Fe2Ni2Co (space group No. 85), SL with (m, n) = (2, 2) by WC → largest spin moment on one atom 2.597 μB
CrPCl, ultrathin sheet, bilayer, 180° twist, P on top of Cr by r²SCAN+rVV10 → largest spin moment on one atom 2.722 μB